First-principles data

Calculations on a sheet of W2S3Te (space group C2/m) (1 layer) with HSE06+D3(BJ) (remark: doubtful) yield a harmonic mean of the directional hole effective masses of 0.435 m0.
Calculations on Mg₂ZrO₄ (space group No. 12) with r2SCAN+rVV10 yield a harmonic mean of the directional hole effective masses of 0.978 m0.
Calculations on RbK₂Nb₃O₉ (space group No. 156) with DFT-HSE06 (remark: doubtful) yield a harmonic mean of the directional hole effective masses of 1.669 m0.
With DFT-PBEsol, we obtain for Sr₂In₂O₅ (space group No. 12) (remark: doubtful) a harmonic mean of the directional hole effective masses of 1.568 m0.
Calculations on MgBe₅NiO₈ (space group No. 71) with DFT-PBEsol yield a harmonic mean of the directional hole effective masses of 1.151 m0 and a maximum zone-centre vibrational frequency of the computational cell of 847.4 cm^-1.
With DFT (LDA), we obtain for ordered Mg₀.₅Hg₀.₅S (space group No. 8) a harmonic mean of the directional hole effective masses of 1.158 m0.
With r2SCAN+D3(BJ), we obtain for ordered HfS₁.₅Se₀.₅ (space group No. 6) a harmonic mean of the directional hole effective masses of 0.352 m0.
Calculations on Zn₂GaNO₂ (space group No. 36) with DFT-PBEsol yield a harmonic mean of the directional hole effective masses of 0.562 m0, a G_VRH of 57.37 GPa, an isotropic Young's modulus in the Voigt–Reuss–Hill (VRH) scheme of 153.1 GPa, a Poisson's ratio (Hill) of 0.335 and a vL (polycrystal) of 6.285 km/s.
Calculations on Ir₄Sb₃AsS₄ (space group No. 146) with TASK yield a harmonic mean of the directional hole effective masses of 0.460 m0.
With DFT-PBEsol, we obtain for Pb₃ZnSTeSe₂ (space group No. 38) (remark: doubtful: the gap is so narrow that the bands may be inverted) a harmonic mean of the directional hole effective masses of 0.208 m0.
Calculations on Pt₃PdS₈ (space group No. 166) with rev-vdW-DF2 (remark: doubtful) yield a harmonic mean of the directional hole effective masses of 1.849 m0.
Calculations on CsLu₂Br₇ (space group No. 65) with DFT-PBEsol (remark: doubtful: two programs disagree under PBEsol) yield a harmonic mean of the directional hole effective masses of 1.709 m0.